First-principles data

Calculations on the step HI* + F* → HF* + I* on Ru(0001) with a preadsorbed F coverage of 11.8 nm⁻² (1.02 nm² cell) with harmonic transition-state theory on optB88-vdW//rev-vdW-DF2 (remark: the same calculation in rev-vdW-DF2 missed its lab check on clean surfaces' barriers; an adsorbed state may be short-lived; the barrier may be far too high, as the top wasn't joined to the reactant; a lower path, on which other bonds change too, may exist; no saddle, as the path falls straight to the products) yield a log10 of the reverse rate constant in s⁻¹ at 300 °C, per site at unit coverages of -6.0. Calculations on the recoil ejection of F from the surface of fluorinated α-Al2O3(0001), with 15.3 bridging F per nm², then modified (O replaced by 2 F: 0.7 per nm²) (kick along the outward normal to the F atom, which has 1 F-Al bond to the surface and is outermost, 1.37 nm² cell at 0 K) with r2SCAN+rVV10 on r2SCAN geometries (remark: not checked against measurements) yield an E<sub>removal</sub> (neutral F to infinite separation, unrelaxed) of 7.06 eV. With r²SCAN, we obtain for P21/c monoclinic Hf<sub>0.5</sub>Zr<sub>0.5</sub>O<sub>2</sub> with 12.5% Gd and 6.25% Si cation-site substitution and 3.12% compensating O-site vacancies (stress-free, one quasi-random Hf13Zr13Gd4Si2O62 cell) (remark: not checked against measurements) a tr(ε<sub>∞</sub>)/3 of 4.45. With r2SCAN+rVV10, we obtain for a metal-ferroelectric-metal stack of (001)-oriented Pca2_1 Hf<sub>0.5</sub>Zr<sub>0.5</sub>O<sub>2</sub> and Si-terminated CoSi<sub>2</sub>(001) at zero bias (8 cation planes thick, ordered alloy, fluorite-type CoSi2 strained to fit the film, abrupt single-domain model, polarization counted from cubic fluorite, with 1/2 O removed for each outermost cation at its top interface, polarized away from the top interface, at the interface that the polarization points toward) (remark: not checked against measurements; the electrode is strained by up to 5.1%) a distance between the film's outermost cation plane and the first electrode plane of 2.32 Å, a buckling of the first electrode layer of 0.07 Å, a Bader charge per unit area of the electrode half nearer the interface of 1.65 e/nm², an average net Bader charge of the outermost O in the film of -1.49 e and a maximum height of the film's O atoms above its outermost cation plane of 0.63 Å.